The (100) surface of CuInF4 in C2/m (10.3 Å film) was studied in DFT-PBEsol, where its WF equals 5.25 eV.

The (11-20) face of AlB2P3 in P3m1, no. 156 (6.8-Å-thick slab) was studied in HSEsol, where its ionization potential (IP) equals 5.89 eV.

Within DFT-PBEsol, the (11-20) face of TiSiC2 in P3m1, no. 156 (8.1-Å-thick slab) is found to have an E_surf of 2.08 J/m2.

Within DFT-PBEsol, RhCo3Ni in Imm2, no. 44 is found to have an average distance d_avg from Ni to the 12 nearest atoms of 2.523 angstrom.

A two-dimensional crystal of TaSSe in P21/m, no. 11 (number of layers: 1) was studied in r2SCAN+D3(BJ), where its WF equals 4.95 eV.

A (100) film of CoFe (about 8 Å thick, with Pt for the outermost Fe) was studied in DFT-PBE, where its average DOS within approximately ±0.2 eV of the Fermi level equals 1.040 states/eV per atom and its highest spin magnetic moment among all atomic sites equals 2.790 Bohr magnetons.

The (110) face of ZrPtSi in F-43m, no. 216 (10.8-Å-thick slab) was studied in PET-OMat-S+D3(BJ) (machine-learned potential), where its E_surf equals 2.39 J/m2.

Within DFT (LDA), a two-dimensional crystal of ZnSiCS in R3m, no. 160 (3 monolayers) (remark: doubtful) is found to have a WF of 4.37 eV.